Calculated properties

With LAK on r2SCAN geometries, we obtain for an O atom (bonded to 2 In, 1 Ga and 1 Zn; 3.20 Å from the defect) at interstitial H (charge -1; as a hydroxyl; nearest metals Zn at 2.5 Å, In at 2.7 Å, Ga at 2.9 Å, In at 3.0 Å and In at 3.0 Å) in a-InGaZnO₄ (cooling rate 270 K/ps) (remark: such values missed their lab check; a learned potential made the glass; it may ionize in a larger cell; metals trap two of the electrons, and in HSE06 such forms are almost never as stable as charge +1) a ¹⁷O C_Q of -1.73 MHz.